DFT results

Q: What does r2SCAN give for KLa2TaO6 [C2/m] (at T = 300 K)?
A: The phononic part of the thermal conductivity is 3.8 W m⁻¹ K⁻¹, the kL (no isotope scattering) is 3.8 W m⁻¹ K⁻¹, the κph with boundary scattering for 100 nm grains is 2.7 W m⁻¹ K⁻¹, the lattice thermal diffusivity αL is 1.8 mm²/s, the heat capacity at constant volume (Cv) is 2.14 MJ/(m³ K) and the heat-capacity-weighted anharmonic linewidth (% of frequency) is 2.4.

Task: estimate the r²SCAN and r²SCAN+rVV10 result for SrAg2SiSe3S [P1].
Answer: largest electro-optic tensor element rij 2.47 pm/V, largest EO figure of merit n³r 42.1 pm/V and largest electro-optic n³r normalised to the permittivity along the field 3.16 pm/V

Q: What does r2SCAN give for enstatite (magnesium metasilicate) (at T = 600 K)?
A: The lattice thermal conductivity along the a axis within a single 100 nm grain is 4.8 W m⁻¹ K⁻¹, the κL along b in a single 100 nm grain is 2.9 W m⁻¹ K⁻¹ and the intragranular κ_lat along the c axis (grain size 100 nm) is 2.5 W m⁻¹ K⁻¹.

Q: What does r2SCAN give for HoN [Fm-3m] (at 300 K)?
A: The frequency below which phonons contribute 50% of κL is 116 cm⁻¹ and the frequency below which phonons contribute 90% of κL is 326 cm⁻¹.